{"formula": "monoclinic HfO2", "sg": "P21/c", "case": "F–Sr defect pair (F_{O}–Sr_{Hf})", "xc": "HSE06", "remark": "the host may rearrange around F_O–Sr_Hf(+1)", "metastable (+/0) charge transition level above the VBM [eV]": 1.14, "metastable (+/0) charge transition level below the CBM [eV]": 4.54}